formula & symmetry & system & theory & remark & result \\
\hline
HCl_ad on the Si termination of tetragonal MoSi2(112) already bearing O adatoms at an areal density of 14.5 nm⁻² & - & lateral cell area: 1.24 nm² & rev-vdW-DF2 & the surface itself rearranges; the layer has a lower arrangement that the search missed; may include a further rebuilding of the surface & q_Bader(ads) 0.00 e; adsorption-induced work function change 0.16 eV; largest harmonic frequency of the adsorbed species 2736 1/cm \\
NiSi & Pnma, No. 62 & diffusion of interstitial W, lattice parameters b < a < c & RPBE on r2SCAN geometries & not checked against measurements & activation energy for migration in the [010] direction 2.93 eV; barrier to migration parallel to the (001) plane 2.94 eV; upper bound on the 3D migration barrier 3.23 eV; E_sol of W at the highest saddle point (μ_W = E_bulk) 5.29 eV; energy of the true interstitial relative to the lowest-energy configuration, in which it occupies a host site 2.28 eV; migration barrier for purely interstitial diffusion, without occupying a host lattice site 0.86 eV \\
wurtzite AlN & P63mc & interstitial O, charge +1, 1 unpaired electron & GGA-PBEsol & - & d(O–N) to the closest N atom 1.38 Å; radial force constant of the shortest O–N pair 29.0 eV/Å²; d(O–Al) to the closest Al atom 1.83 Å; radial force constant of the shortest O–Al pair 8.5 eV/Å²; interatomic distance r_O–Al (2nd nearest Al) 1.83 Å; bond-stretching force constant between oxygen and its 2nd closest aluminum atom 9.2 eV/Å² \\
amorphous HfO2 surface with OH at an areal density of 6.7 nm⁻² & - & N atom (in C8H25N4Zr; bonded to H, 2 C and Zr; donating an H bond to O) of reacted Zr(NMe2)4 (turned into C8H25N4Zr (with H from the slab, on Hf and O)), adsorbed at a surface density of 0.84 × 10¹⁴ per cm² & HSE06 ΔSCF on r2SCAN+rVV10 geometries & not checked against measurements; one small patch, and a learned potential made the glass; other products may be lower & change in N 1s binding energy from that of N bonded to 2 C and Zr in tetrakis(dimethylamino)zirconium vapour 1.52 eV \\
reaction Sc(NCO)3(g) + e⁻ → Sc(NCO)2⁺(g) + NCO(g) + 2e⁻ & - & - & ωB97M-V//ωB97X-D3(BJ) & not checked against measurements & thermodynamic energy threshold E_thr at 0 K 11.99 eV \\
Ge in place of one Cu atom 2.5 Å below the Cu(110) surface & - & - & RPBE on rescaled rev-vdW-DF2 geometries & the same calculation in rev-vdW-DF2 missed its lab check on pure metals & substitution energy E_sub (Ge on the Cu site, elemental solid reference states) 0.10 eV; segregation energy relative to the equivalent site 3.7 Å below the surface (negative if this site is favored) 0.03 eV \\
Hg2Sr & Imma, No. 74 & crystal structure from r²SCAN, cell edges a, b, c in order of increasing length & LAK + Boltzmann transport with a constant mean free path & not checked against measurements & transverse orbital magnetoresistance Δρ/ρ at Bλ = 100 T nm (averaged over three axes) 3.1 %; transverse orbital magnetoresistance Δρ/ρ at Bλ = 1000 T nm (averaged over three axes) 63 %; orbital Δρ∥/ρ0 averaged over three axes at Bℓ = 100 T·nm 1.3 %; orbital Δρ∥/ρ0 averaged over three axes at Bℓ = 1000 T·nm 22 % \\
c-Si & - & substitutional In complexed with substitutional In, charge -1, spin 1/2, about D3d symmetry, nucleus: Si with 4 Si at 2.33 to 2.36 Å, 3.92 Å from the atom with the most spin, mean of 12 alike & r2SCAN on HSE06 geometries & - & site spin magnetisation (Voronoi-cell integration) 0.001 electrons \\
clean TiN (100) facet & - & WF6 adsorbed on a full inhibitor layer of acetic acid (bound by AcOH → C2H3O2* + ½ H2; 5.6 per nm²), surface cell area 1.78 nm², p = 10 Pa & transition-state theory on r2SCAN+rVV10 & not checked against measurements; its electronic state is in doubt; the adsorbed precursor is ionized, so this holds only at about one per cell; with estimated vibrations & log10 of the equilibrium fractional coverage by the intact molecule at 400 °C, ignoring reactions -4.6 \\
As-terminated GaAs(001) capped with Al2O3 & - & mean line of the regular As atoms inside the GaAs in a stack & r2SCAN ΔSCF on HSE06 geometries & one small model of the interface & As 3d binding energy relative to gas-phase AsH3 (solid referenced to the GaAs valence band maximum, gas to the vacuum level) -8.28 eV \\
N_O in amorphous In-Ga-Zn-O (In:Ga:Zn = 4:2:3) & - & charge +1, as N bonded to an O, with O bonded to Zn at 1.97 Å, Zn at 2.09 Å, and N bonded to Ga at 1.88 Å, Zn at 1.95 Å, In at 2.19 Å & r²SCAN & a learned potential made the glass & O-N bond length 1.541 Å; highest harmonic LVM wavenumber of the defect in a rigid host 741 1/cm; atoms-in-molecules (AIM) charge on that oxygen atom -0.90 e; atoms-in-molecules (AIM) charge on that nitrogen atom -0.90 e \\
gaseous Ru(CO)(CNMe) & - & name: carbonyl(methyl isocyanide)ruthenium & PBE0-D3(BJ)//ωB97X-D3(BJ) & a ground state's spin is unsure & singlet–triplet electronic energy gap (ET − ES) 0.02 eV \\
In,Ta-codoped polar orthorhombic ZrO2 (Pca2₁) with 3.12% In and 3.12% Ta on the cation sites & - & σ = 0, Zr30InTaO64 SQS (one configuration), monodomain, direction 1 = longest axis, direction 3 = +P defined from the fluorite structure & GGA-PBEsol & not checked against measurements & e33 -1.57 C/m²; e31 -1.75 C/m²; e32 -1.79 C/m²; e15 -0.27 C/m²; e24 0.77 C/m² \\
SiO2 & - & recoil event initiated on the oxygen sublattice, low-quartz structure, supercell of 180 atoms at 0 K, struck atom bound to 2 Si and launched along [-0.78 1 -0.22 -0.16], 89° from the vector to one of them, O at forward distance 3.5 Å and lateral offset 0.8 Å & r2SCAN molecular dynamics & - & max. PKA displacement (E_PKA = 11.9 eV) 1.91 Å; max. PKA displacement (E_PKA = 13.1 eV) 3.39 Å; max. PKA displacement (E_PKA = 14.3 eV) 3.49 Å \\
α-Al2O3 & R-3c, No. 167 & substitutional In impurity at the Al site, charge -1, spin 1/2, about C3 symmetry, nucleus: O with 3 Al at 1.80 to 1.90 Å and 1 In at 2.10 Å, 2.1 Å from the atom with the most spin, mean of 3 alike & HSE & this charge is never the stable one; the sign means little, as η is near 1 & eQV_zz/h at the ¹⁷O nucleus 2.11 MHz; asymmetry of the EFG tensor 0.94 \\
Si3N4 (amorphous) & - & reaction Si-N + H2S → Si-SH + H-N of one molecule with one Si-N bond, reactant state with the molecule at one representative scissile bond (1.81 Å), target Si centre bound to 4 N, leaving-group N bound to 3 Si at 114° and 125° to the scissile bond & r2SCAN+rVV10 & a learned potential made the glass; other bonds change too & attacked-Si Bader charge 3.06 e; QTAIM charge of the leaving N atom -2.24 e; atoms-in-molecules (AIM) net charge of the molecule's sulfur -0.30 e; net atomic charge of the transferred H from Bader analysis 0.18 e \\
ZrHF⁺ + F + 2e⁻ channel in electron ionization of gaseous ZrHF2 & - & - & B2GP-PLYP-D3(BJ)//ωB97X-D3(BJ) & not checked against measurements & thermodynamic energy threshold E_thr at 0 K 13.99 eV \\
the reaction AlF* + H* → Al* + HF* on Mo(111) & - & - & harmonic transition-state theory on r2SCAN+rVV10//rev-vdW-DF2 & the same calculation in rev-vdW-DF2 missed its lab check on barriers & log10 of the forward rate coefficient in s⁻¹ per surface site at 200 °C, for unit coverages of the reactants -10.3; log10 of the forward rate coefficient in s⁻¹ per surface site at 300 °C, for unit coverages of the reactants -6.2; log10 of the forward rate coefficient in s⁻¹ per surface site at 400 °C, for unit coverages of the reactants -3.2; log10 of the reverse rate coefficient in s⁻¹ per surface site at 300 °C, for unit coverages of the reacting species 9.4 \\
an isolated pair of neutral Ag and Os atoms & - & lowest electronic state found, the interaction energy over the bare nuclei's repulsion & scalar-relativistic r2SCAN & not checked against measurements; lacks spin-orbit coupling, which matters here & screening function of the repulsive pair potential at 1.8 Å 0.000222; screening function of the repulsive pair potential at 2 Å 5.38e-05; screening function of the repulsive pair potential at 2.2 Å -2.98e-05; screening function of the repulsive pair potential at 2.4 Å -6.62e-05 \\
substitutional O at the N site in an amorphous ZrO2 stack between TiN(001) electrodes with 5.2 extra O/nm² & - & electrode surface layer at interface 1, local coordination 5×Ti, areal concentration 8.6×10¹³ cm⁻² & r²SCAN & one site in one model; not checked against measurements & formation energy at the metal gate Fermi level, chemical potentials from O2 and N2 molecules -2.62 eV \\
zinc-blende GaAs & F-43m & P on Ga's site & HSE & - & shortest P–As separation, defect charge 0 2.42 Å; phosphorus displacement from the lattice site in the 0 charge state 0.20 Å \\
gas-phase reaction HfCpCl3 + Si(NH2)4 → Hf(NH2)Cl3 + Si(NH2)3(cyclo[CHCHCHCHCH]) & - & second reactant: a molecular model of an amino group; surface modeled: silicon nitride & ωB97X-D3(BJ) & - & first reactant's reacting Hf–C bond length 2.47 Å; MBO(Hf–C) for the reacting bond in the first reactant 1.82; Hf partial charge in the first reactant (Hirshfeld scheme) 0.56 e; bond distance d(Si–N) (reactant 2, reacting bond) 1.72 Å; MBO of the reacting Si–N bond in reactant 2 1.18; Hirshfeld partial charge on the Si atom of the second reactant 0.46 e \\
reaction CH3CHC* → CH2CHC* + H* on Si-terminated ZrSi2(021) (axes c < a < b) & - & - & rev-vdW-DF2 & this method missed its lab check & intrinsic activation energy of the surface step, from the adsorbed reactant 1.03 eV \\
an isolated pair of neutral W and Re atoms & - & lowest electronic state found, classical scattering by the repulsive part of the potential, by centre-of-mass energy & scalar-relativistic PBE0 & not checked against measurements & momentum transfer cross-section σmt at a collision energy of 100 eV 4.96 Å²; momentum transfer cross-section σmt at a collision energy of 300 eV 3.46 Å²; momentum transfer cross-section σmt at a collision energy of 1000 eV 2.13 Å²; momentum transfer cross-section σmt at a collision energy of 3000 eV 1.27 Å² \\